DFT results

gas-phase bond fission of GeCl₂(NH₃) yielding GeCl(NH₃) + Cl
functional: CCSD(T)//ωB97X-D3(BJ)
remark: not checked against measurements
bond dissociation energy at 0 K: 4.13 eV

gas-phase bond fission of PH(OH) yielding P(OH) + H
functional: ωB97M-V//ωB97X-D3(BJ)
remark: not checked against measurements
bond dissociation energy at 0 K: 3.15 eV

gas-phase dissociation iBu → iPr + CH2, parent molecule: isobutyl radical
functional: PBE0-D3(BJ)//ωB97X-D3(BJ)
remark: not checked against measurements
bond dissociation energy at 0 K: 4.01 eV

reaction Ga(OH)₂(g) → Ga(OH)(g) + OH(g)
functional: CCSD(T)//ωB97X-D3(BJ)
remark: not checked against measurements
bond dissociation energy at 0 K: 2.15 eV

gas-phase dissociation Rh(hfac)(CO)2 → Rh(CO)2 + hfac, hfac: hexafluoroacetylacetonato
functional: r2SCAN-D4//ωB97X-D3(BJ)
remark: not checked against measurements
bond dissociation energy at 0 K: 4.49 eV

gas-phase dissociation LaCl2(NHMe) → LaCl(NHMe) + Cl
functional: PBE0-D3(BJ)//ωB97X-D3(BJ)
remark: not checked against measurements
bond dissociation energy at 0 K: 5.34 eV

the gas-phase dissociation MoCl4(OEt) → MoCl3(OEt) + Cl
functional: B2GP-PLYP-D3(BJ)//ωB97X-D3(BJ)
remark: not checked against measurements
bond dissociation energy at 0 K: 2.56 eV

gas-phase dissociation HfCp2Cl2 → HfCp2Cl + Cl
functional: PBE0-D3(BJ)//ωB97X-D3(BJ)
remark: not checked against measurements
bond dissociation energy at 0 K: 4.57 eV

gas-phase bond fission of NbO(OH)₃ yielding Nb(OH)₃ + O
functional: ωB97M-V//ωB97X-D3(BJ)
remark: not checked against measurements; a ground state's spin is unsure
bond dissociation energy at 0 K: 7.65 eV

gas-phase bond fission of AlOBr yielding AlBr + O
functional: r2SCAN-D4//ωB97X-D3(BJ)
remark: not checked against measurements
bond dissociation energy at 0 K: 4.58 eV

the gas-phase dissociation NiHF → NiF + H
functional: CCSD(T)//ωB97X-D3(BJ)
remark: not checked against measurements
bond dissociation energy at 0 K: 2.79 eV

gas-phase dissociation SiCl(NMe2)2 → Si(NMe2)2 + Cl
functional: B2GP-PLYP-D3(BJ)//ωB97X-D3(BJ)
remark: not checked against measurements
bond dissociation energy at 0 K: 2.89 eV

reaction Ni(CO)(PF₃)(g) → Ni(CO)(g) + PF₃(g)
functional: B2GP-PLYP-D3(BJ)//ωB97X-D3(BJ)
remark: not checked against measurements
bond dissociation energy at 0 K: 1.77 eV

gas-phase bond fission of BH₃(AsH₃) yielding BH₂(AsH₃) + H
functional: B2GP-PLYP-D3(BJ)//ωB97X-D3(BJ)
remark: not checked against measurements
bond dissociation energy at 0 K: 3.99 eV

the gas-phase dissociation RuO2F → RuO2 + F
functional: r2SCAN-D4//ωB97X-D3(BJ)
remark: not checked against measurements
bond dissociation energy at 0 K: 4.70 eV

gas-phase dissociation imidazole → C3H3N2 (SMILES C1=CN=C[N]1) + H
functional: PBE0-D3(BJ)//ωB97X-D3(BJ)
remark: not checked against measurements
bond dissociation energy at 0 K: 4.03 eV